Computed values

fluorinated beta-Ga2O3(010), 11.6 F/nm², ligand transfer F* + SiH2Cl2 → Cl* + SiH2FCl, which hands Cl to a top Ga atom (originally bonded to 3 F and 2 O), in-plane supercell area: 1.37 nm2 by rev-vdW-DF2//r2SCAN+rVV10 (remark: not checked against measurements; the surface is metastable, as it has a lower form) => lowest bound-state energy found, referenced to the separated reactants -1.46 eV
CH3CH2I(ads) → CH2CH2I(ads) + H(ads) on MeCp-covered Ir(111) (1.9 MeCp/nm²), periodic surface cell of 1.61 square nanometres by harmonic transition-state theory on RPBE//rev-vdW-DF2 (remark: further bonds break past the saddle; the reactant is unbound in this method, so this means little) => log10 k_fwd (s⁻¹) at 200 °C 7.3, log10 k_fwd (s⁻¹) at 300 °C 8.3, log10 k_fwd (s⁻¹) at 400 °C 9.0
InGaZnO4 quenched into the amorphous state at 3 K ps⁻¹, Zn atom (bonded to 4 O; 3.69 Å from the defect) at an O vacancy (charge +2; the missing O was bonded to 2 In and 1 Ga; nearest metals Ga at 2.3 Å, In at 2.5 Å, Zn at 2.6 Å, In at 2.9 Å and Zn at 3.2 Å) by HSE06 on r2SCAN geometries (remark: such values missed their lab check; a learned potential made the glass; includes a lasting rearrangement of the glass) => nuclear quadrupole coupling constant C_Q of ⁶⁷Zn 20.0 MHz
ZnO(10-10)-supported Bi_2 (clean surface, wurtzite phase), most stable configuration found, no reaction with the surface by r2SCAN+rVV10 (remark: this method missed its lab check) => island binding energy per atom with respect to well-separated adatoms (> 0 if bound) 0.64 eV, energy to remove one atom from the cluster as an isolated adatom 1.29 eV, binding energy per atom relative to free atoms (positive = bound) 2.21 eV
bare monoclinic ZrO2(-111), Cl atom (in Cl3Ti; bonded to Ti, and to 2 Zr of the surface) of the adsorbed product of the step TiCl3* → TiCl2* + Cl* (earlier: TiCl4 dissociates at its bond to Cl), coverage 0.75 per nm² by HSE06 ΔSCF on r2SCAN+rVV10 geometries (remark: its lab check passed, but had no case like this; the product may have lower forms) => E_B(Cl 2p3/2) (adsorbate-free surface E_vac = 0, calibrated to one experimental line) 203.58 eV
the reaction CO2* → CO* + O* on Si-terminated NiSi2(111) precovered with 7.8 CO per nm², 1.15 nm² cell by rev-vdW-DF2 (remark: the layer has a lower arrangement that the search missed; the barrier may be too high, as the path starts above the reactants' lowest state; the surface itself rearranges; the layer rearranges into a higher form than its reference, and a lower one may exist; the layer is metastable) => C-O bond length in the transition state (breaking bond) 1.85 Å, ν_imag of the transition state (magnitude, slab frozen) 124 1/cm, Q_ads^TS (Bader, net) -1.52 e, ΔE_ZPE‡ for the forward reaction -0.05 eV
bond scission in adsorbed SiICH2CHCH2 yielding SiCH2CHCH2* + I* on the Ni/Si termination of NiSi(010) (Miller indices for b < a < c) by harmonic transition-state theory on optB88-vdW//rev-vdW-DF2 (remark: the same calculation in rev-vdW-DF2 missed its lab check on barriers) => log10 k_fwd (s⁻¹) at 200 °C 10.9, log10 k_fwd (s⁻¹) at 300 °C 11.2, log10 k_fwd (s⁻¹) at 400 °C 11.3, log10 of the backward rate constant in site⁻¹ s⁻¹ at 300 °C and unit coverages 10.8
alpha-aluminium oxide [No. 167], germanium-nitrogen pair (Ge_Al–N_O), charge +1, spin 1/2, about C1 symmetry, nucleus: Al with 5 O at 1.82 to 2.01 Å and 1 N at 2.10 Å, 2.1 Å from the atom with the most spin by DD-PBE0 on HSE06 geometries => quadrupole coupling constant C_Q(²⁷Al) 3.55 MHz, local spin population from Voronoi analysis 0.014 electrons
single Fe adatom on bare CoSi2(111), ending in a Si-Co-Si trilayer by RPBE (remark: the same calculation in r2SCAN+rVV10 missed its lab check on metal adatoms) => E_ads (vs. isolated atom, negative = bound) -4.829 eV
Ge–O bond cleavage in Ge(OGeH3)(OH)2-OGeH3 (a cluster model of GeO2) by H2O2 in aqueous solution with the reagent's O–O bond left intact, extra explicit waters: 3, etchant: 1 M, mechanism: associative by ωB97M-V/SMD//B3LYP-D4 (remark: this method missed its lab check) => largest free energy barrier at 25 °C measured from the reactants or any preceding minimum 58.1 kJ mol⁻¹, log10 of the per-bond transition state theory rate in s⁻¹ at 25 °C in 1 M etchant 2.6, log_10 of the per-bond second-order Eyring rate constant (M⁻¹ s⁻¹) at 25 °C in the dilute limit 2.6
amorphous In-Ga-Zn-O (In:Ga:Zn = 4:1:1), H on metal at an O vacancy holding one H (charge +1) by DFT-r2SCAN (remark: such values missed their lab check, which had only other elements; a learned potential made the glass; some sites include a lasting rearrangement of the glass) => magnitude of the ²H NQCC C_Q, 21-site average 0.043 MHz, ²H nuclear quadrupole coupling constant C_Q (absolute value, minimum over 21 sites) 0.015 MHz, ²H nuclear quadrupole coupling constant C_Q (absolute value, maximum over 21 sites) 0.077 MHz, spread (1 s.d.) in the absolute value of the nuclear quadrupole coupling constant C_Q of ²H among 21 sites 0.018 MHz, mean magnitude of the nuclear quadrupole coupling constant C_Q of ²H over the 11 sites bonded to 2 In 0.042 MHz, average absolute quadrupolar coupling constant C_Q of H-2, 3 sites bonded to 1 In and 1 Ga 0.059 MHz
reaction Al(CH3CH(CH2)CH3)(N(CH3)2)* → Al(CH3CH(CH2)CH3)* + N(CH3)2* on Al-terminated D023-ZrAl3(110) by r2SCAN+rVV10//rev-vdW-DF2 (remark: the same calculation in rev-vdW-DF2 missed its lab check) => forward barrier E_a,fwd, referenced to the adsorbed reactant 0.79 eV
protonolysis reaction IrCl3 + CH3CH(CH3)OH → Ir(CH3CH(CH3)O)Cl2 + HCl in the gas phase by ωB97M-V//ωB97X-D3(BJ) (remark: this method missed its lab check on transition metals' reaction enthalpies; strong spin-orbit coupling is left out) => enthalpy of reaction at 298 K 7.7 kJ mol⁻¹, free enthalpy of reaction Δ_rG at 100 °C and 1 bar 25.9 kJ mol⁻¹, free enthalpy of reaction Δ_rG at 200 °C and 1 bar 31.4 kJ mol⁻¹, free enthalpy of reaction Δ_rG at 300 °C and 1 bar 37.0 kJ mol⁻¹, free enthalpy of reaction Δ_rG at 400 °C and 1 bar 42.5 kJ mol⁻¹
the reaction Hacac* → acac* + H* on Al/Ru-terminated RuAl(110), Hacac: acetylacetone (enol), acac: acetylacetonate by RPBE//rev-vdW-DF2 => forward barrier E_a,fwd, referenced to the adsorbed reactant 0.42 eV, E_TS − E(gas-phase reactant) 0.45 eV
isolated TiO2(100) slab of 6 cation planes built from the α-PbO2-like Pbcn phase, indices for (a, b, c) = (4.5, 5.5, 4.9) Å, 1 H2O(ads) per 27 Å² on each side by r2SCAN+rVV10 (remark: not checked against measurements; sensitive to the arrangement of H; the k-mesh can miss a band edge) => mean ionization potential (IP) of the top and bottom surfaces 7.39 eV, electron affinity averaged over both surfaces 4.32 eV, computed energy gap (counting any surface states) 3.1 eV
the reaction CoH(PF3)4* → CoH(PF3)3* + PF3* on Co/Si-terminated CoSi(100) precovered with 10.2 H per nm², 1.56 nm² cell by harmonic transition-state theory on RPBE//rev-vdW-DF2 (remark: only an estimate, as no saddle converged; may be too fast, as any rise to the separated fragments isn't counted) => common logarithm of the reaction probability per surface collision from the gas phase at 300 °C, layer blocking not included -39.2